DFT results

Mo growth on Mo(110) by thermal ALD, half-cycle A: MoI4, half-cycle B: Al(CH3)3, doses: 10 Pa for 2 s then 100 Pa for 10 s, with 5 s purges; a mean-field microkinetic model on r²SCAN+rVV10//rev-vdW-DF2 (worse than guessing on published processes) (remark: this model missed its lab check; saturation is unsure, as dense layers rebuild the surface; no growth of Mo, with solid C favoured; that may be false, as this functional puts deposition too far uphill); net Mo loading per cycle at T = 100 °C: 0.00 atoms/nm²; net Mo loading per cycle at T = 200 °C: 0.00 atoms/nm²; net Mo loading per cycle at T = 300 °C: 0.00 atoms/nm²; net Mo loading per cycle at T = 400 °C: 0.00 atoms/nm²